Task: estimate the transition-state theory on rev-vdW-DF2//r2SCAN+rVV10 result for the reaction Ru(tmm)(CO)3 → Ru(tmm)(CO)2* + CO (Ru(tmm)(CO)3 = tricarbonyl(trimethylenemethane)ruthenium) at a full inhibitor layer of aniline (bound by aniline → C6H6N* + H*; 1.7 per nm²), less one molecule per cell, on bare amorphous HfO2 surface (cell footprint 1.19 nm², gas pressure set to 10 Pa) (remark: not checked against measurements; one patch of a glass that a learned potential made; the reference layer relaxed to a lower form; with estimated vibrations).
Answer: Arrhenius parameter Ea for the rate constant from the adsorbed state at 250 °C 1.51 eV, log10(k/s⁻¹) from the adsorbed state at 250 °C -1.4, log10 of the back-reaction rate constant in s⁻¹ at 250 °C 8.6, Ea,des of the gaseous product at 250 °C (Arrhenius) 0.31 eV, base-10 logarithm of the product desorption rate constant in s⁻¹ at 250 °C 12.0 and lg of the reactive collision probability at the surface at 250 °C -11.6